Simulation summary

At the r2SCAN+rVV10 level, a loss peak (mostly the O-H stretch of weakly hydrogen-bonded OH bonded to Al) in the infrared difference spectrum (after less before, reacting groups only, field normal to the surface, 20 cm-1 line width) of the step O-H* + MoO2Cl2 → O-MoO2Cl* + HCl on AlN(10-10), with one OH on each top Al and one H on each top N (0.9 nm² cell) (remark: the product may have lower forms) shows a harmonic frequency ω of 3752 cm^-1.